{"compound": "CrB-type nickel monoboride", "method": "DFT (PBE)", "density of states within about 0.4 eV of the Fermi energy [states/eV per atom]": 0.311}
{"compound": "Si5C3Ge2", "space_group": "#8", "system": "gallium incorporated on the silicon sublattice (site 5 of 5), dopant: Ga, 10%", "method": "r2SCAN meta-GGA", "density of states within about 0.4 eV of the Fermi energy [states/eV per atom]": 0.107}
{"compound": "TaZrCu", "space_group": "#107", "method": "r2SCAN meta-GGA", "density of states within about 0.4 eV of the Fermi energy [states/eV per atom]": 0.846}
{"compound": "TaV3P4", "space_group": "#8", "method": "DFT (PBEsol)", "density of states within about 0.4 eV of the Fermi energy [states/eV per atom]": 0.354}
{"compound": "HfZr2MoB8", "space_group": "Pmmm", "method": "TPSS", "density of states within about 0.4 eV of the Fermi energy [states/eV per atom]": 0.240}
{"compound": "Zr2Nb3SiCN3", "space_group": "#8", "system": "neutral niobium vacancy (6-fold site), supercell size: 30 atoms", "method": "r2SCAN meta-GGA", "density of states within about 0.4 eV of the Fermi energy [states/eV per atom]": 0.362}
{"compound": "ordered Hf0.5Zr0.5C", "space_group": "#166", "system": "+1% biaxial strain in the (0001) plane ({111} of the parent cubic lattice)", "method": "optB88-vdW", "density of states within about 0.4 eV of the Fermi energy [states/eV per atom]": 0.153}
{"compound": "Ga3P2Sb", "space_group": "#156", "method": "DFT (PBEsol)", "density of states within about 0.4 eV of the Fermi energy [states/eV per atom]": 0.061}
{"compound": "TaCrMoC3", "space_group": "#156", "system": "at a (0001) biaxial strain of +1%", "method": "r2SCAN+rVV10", "density of states within about 0.4 eV of the Fermi energy [states/eV per atom]": 0.408, "spin polarization P close to the Fermi level [%]": 7.91, "largest local spin magnetic moment μ_spin [Bohr magnetons]": 2.035}
{"compound": "FeNiB", "space_group": "#69", "method": "vdW-DF-cx", "density of states within about 0.4 eV of the Fermi energy [states/eV per atom]": 0.853, "spin polarization P close to the Fermi level [%]": -17.06, "largest local spin magnetic moment μ_spin [Bohr magnetons]": 1.736}
{"compound": "Fe5PtNi4", "space_group": "#47", "system": "cobalt incorporated on the nickel sublattice (next to 8 Fe, 3 Ni and 1 Pt), dopant: Co, 12.5%", "method": "DFT (PBE)", "density of states within about 0.4 eV of the Fermi energy [states/eV per atom]": 0.816, "spin polarization P close to the Fermi level [%]": -44.93, "net spin magnetization integrated over the cell [Bohr magnetons]": 33.62, "largest local spin magnetic moment μ_spin [Bohr magnetons]": 2.760}
{"compound": "ZrMoS4", "space_group": "#187", "system": "neutral sulfur vacancy (next to 3 Zr), supercell size: 24 atoms", "method": "GFN1-xTB (tight binding)", "remark": "doubtful: it relaxed to a cell whose proportions differ from the given one's by over 8%", "density of states within about 0.4 eV of the Fermi energy [states/eV per atom]": 0.432}
{"compound": "Si4C3Sn", "space_group": "P3m1", "method": "r2SCAN meta-GGA", "density of states within about 0.4 eV of the Fermi energy [states/eV per atom]": 0.246}
{"compound": "Ti2HfCN2", "space_group": "#156", "system": "niobium incorporated on the titanium sublattice (next to 6 N), +1% equibiaxial strain parallel to (0001), Nb doping level 12.5%", "method": "DFT (PBE)", "density of states within about 0.4 eV of the Fermi energy [states/eV per atom]": 0.353}
{"compound": "La2Pd3IrGe4", "space_group": "#99", "system": "zinc incorporated on the germanium sublattice (next to 2 Ir and 2 Pd), dopant: Zn, 12.5%", "method": "DFT (PBE)", "density of states within about 0.4 eV of the Fermi energy [states/eV per atom]": 0.645}
{"compound": "fcc titanium", "system": "substitutional hafnium, site fraction 1/27", "method": "optB86b-vdW", "density of states within about 0.4 eV of the Fermi energy [states/eV per atom]": 1.634}
{"compound": "Re2MoO9", "space_group": "#65", "method": "LAK", "remark": "doubtful", "density of states within about 0.4 eV of the Fermi energy [states/eV per atom]": 0.287}
{"compound": "Zr5HfCN5", "space_group": "#156", "method": "DFT (PBEsol)", "density of states within about 0.4 eV of the Fermi energy [states/eV per atom]": 0.283}
{"compound": "ZrTi2Ga4", "space_group": "#139", "system": "neutral titanium vacancy, supercell size: 28 atoms", "method": "r2SCAN meta-GGA", "density of states within about 0.4 eV of the Fermi energy [states/eV per atom]": 0.610}
{"compound": "ZrLi", "space_group": "#129", "method": "DFT (PBE)", "density of states within about 0.4 eV of the Fermi energy [states/eV per atom]": 0.790}
{"compound": "Hf5CN4", "space_group": "#166", "system": "neutral oxygen interstitial, supercell size: 30 atoms", "method": "DFT (PBEsol)", "density of states within about 0.4 eV of the Fermi energy [states/eV per atom]": 0.225}
{"compound": "Ti2HfVGe4Si4", "space_group": "#21", "method": "r2SCAN meta-GGA", "density of states within about 0.4 eV of the Fermi energy [states/eV per atom]": 0.302}
{"compound": "Pd6AlBBi", "space_group": "#174", "system": "neutral palladium vacancy (8-fold site), supercell size: 27 atoms", "method": "r2SCAN meta-GGA", "density of states within about 0.4 eV of the Fermi energy [states/eV per atom]": 0.337}
{"compound": "epsilon-dititanium nitride", "space_group": "#136", "system": "neutral nitrogen vacancy, supercell size: 24 atoms", "method": "DFT-LDA", "density of states within about 0.4 eV of the Fermi energy [states/eV per atom]": 0.625}